V5GaAl2 intermetallic, film with its surfaces parallel to the (100) planes, thickness ≈ 9 Å, indexed as {110} in the underlying tetragonal cell, In substituted for the outermost Al / DFT-r2SCAN / density of states within about 0.2 eV of the Fermi energy 0.788 states/eV per atom
strontium palladium gallium silicide (SrPd2GaSi) in P4/nmm, (100) slab, 6.4 Å thick film / DFT-r2SCAN / density of states within about 0.2 eV of the Fermi energy 0.532 states/eV per atom
Ti3MoGa2 in Cmmm, (100) surface, 8.5 Å film / DFT-PBEsol / density of states within about 0.2 eV of the Fermi energy 1.031 states/eV per atom
CuFeSb, (100) film, about 8 Å thick, with Au for the outermost Cu / DFT-PBEsol / density of states within about 0.2 eV of the Fermi energy 0.622 states/eV per atom / DOS spin polarization near EF -33.30 % / largest single-site spin moment (m_max) 2.498 μ_B
Mg3RuPd2Sn3 in P-62m, (10-10) surface, 6.6 Å film / vdW-DF2 / density of states within about 0.2 eV of the Fermi energy 0.564 states/eV per atom
Y2ZnSn intermetallic in P2_1/m, (010) slab, 6.3 Å thick film / BEEF-vdW / density of states within about 0.2 eV of the Fermi energy 0.988 states/eV per atom
TaSn intermetallic in P2_13, (001) slab, 10.8 Å thick film / HSE03 / density of states within about 0.2 eV of the Fermi energy 0.387 states/eV per atom
Ni3Cu intermetallic in R-3m, (11-20) slab, 4.9 Å thick film / BEEF-vdW / density of states within about 0.2 eV of the Fermi energy 1.623 states/eV per atom / DOS spin polarization near EF -78.93 % / largest single-site spin moment (m_max) 0.713 μ_B